* V$_{4}$AlGa [Cmmm]: RPA@r2SCAN energy of mixing ΔE$_{mix}$ (reference states: V$_{2}$Ga and V$_{2}$Al, both in space group I4/mmm) -0.621 meV/atom